First-principles data

optB88-vdW//rev-vdW-DF2 run on Cu(hfac)(cod) adsorbed on Al-terminated θ-CuAl2(001) precovered with 13.7 H per nm², 1.83 nm² cell, cod: 1,5-cyclooctadiene, hfac: hexafluoroacetylacetonate (remark: the same calculation in rev-vdW-DF2 missed its lab check on clean surfaces; the surface itself rearranges; the layer rearranges into a higher form than its reference, and a lower one may exist; an adsorbed state may be short-lived; it may split as it lands; a bond is so stretched that an adsorbate may be little more than its pieces; may include a further rebuilding of the surface; it binds differently on the clean surface) finished: change in adsorption energy relative to the clean surface (positive = weaker binding) = -0.05 eV
RPBE run on C diffusion along the coincidence interface of Ir(111) with Si-terminated 3C-SiC(111), matched at 4:3 surface cells, rotated by 30°, SiC strained by 1.9% and 1.9% (remark: the same calculation in r2SCAN missed its lab check; an idealized interface) finished: excess energy of C on a substitutional site over the most favorable C configuration there = 0.97 eV, energy of the C interstitial relative to the lowest-energy C configuration there = 0.00 eV
HISS + one-dimensional multiphonon theory with HSE06 coupling run on OZn, phosphorus atom occupying an oxygen lattice site (P(O)), net spin 1 μB at charge +2 and 0 μB at charge +1 (remark: one charge is never the lowest (negative U); from an extrapolated curve; depends on where the coupling is taken; such values missed their lab check badly, and real capture can be far faster) finished: hole trapping cross-section at 300 K, direct multiphonon mechanism, trap charge +1 before capture = 2.8e-20 cm²
DD-PBE0 on HSE06 geometries run on GaP, silicon–silicon defect pair (Si(Ga)–Si(Ga)), charge +1, spin 1/2, about C2v symmetry, nucleus: P with 1 Si at 2.27 Å and 3 Ga at 2.37 to 2.39 Å, 2.27 Å from the atom with the most spin, mean of 2 alike (remark: the isotropic part lacks core polarization) finished: A_iso(³¹P) = 245 MHz, b(³¹P) (A∥ = a + 2b) = 13.7 MHz